DFT results

NaLi2Sb (Fm-3m), neutral Sb vacancy, 32-atom cell, from the pure elements by hybrid DFT (HSE06) (remark: doubtful: it includes the strain energy of another functional's geometry) => formation energy E_f 4.17 eV
Pd7BiAs2 (Fmmm), neutral Pd-on-As antisite defect, supercell size: 30 atoms, reference: pure elements by r²SCAN+SOC (remark: doubtful: it includes the strain energy of another functional's geometry) => formation energy E_f 1.87 eV
HfTiBi (Pnma), neutral Bi-site vacancy, supercell size: 24 atoms, reference: pure elements by PET-OMat-S (machine-learned potential) => formation energy E_f 1.76 eV
Ga2AlP3 (Cm), neutral P vacancy (site 4 of 6), 36-atom cell, from the pure elements by DFT (PBEsol) (remark: doubtful) => formation energy E_f 3.73 eV
In4Ga4As3Sb5 (Pmm2), neutral Sb vacancy (site 5 of 5), 32-atom cell, from the pure elements by DFT (r2SCAN) (remark: doubtful) => formation energy E_f 2.49 eV
Pt6AuSn (P4/mmm), neutral B interstitial, supercell size: 32 atoms, reference: pure elements by PET-MAD-S 1.6 (machine-learned potential) => formation energy E_f -0.84 eV
SrZnOTe (P6_3mc), neutral Zn-on-Sr antisite defect, supercell size: 32 atoms, reference: pure elements by SevenNet-0 (machine-learned potential) => formation energy E_f 3.82 eV
Ga6NP3As2 (P1), neutral N-on-P antisite defect (site 2 of 3), supercell size: 24 atoms, reference: pure elements by N12 (remark: doubtful: it includes the strain energy of another functional's geometry) => formation energy E_f 1.63 eV
SrPtCuAs2 (P4/nmm), neutral native As interstitial, supercell size: 30 atoms, reference: pure elements by DFT (PBEsol) => formation energy E_f 1.90 eV
Mg4Pd3Au (R-3m), neutral Mg vacancy (14-fold site), 32-atom cell, from the pure elements by hybrid DFT (HSE06) (remark: doubtful: it includes the strain energy of another functional's geometry) => formation energy E_f 2.36 eV
LaZr2CrN4 (P2_1/m), neutral La-on-Zr antisite defect, supercell size: 32 atoms, reference: pure elements by MACE-MPA-0 (machine-learned potential) => formation energy E_f 1.62 eV
LiRuO3 (C2/m), neutral O vacancy (site 2 of 2), 30-atom cell, from the pure elements by DFT (PBEsol) => formation energy E_f 2.60 eV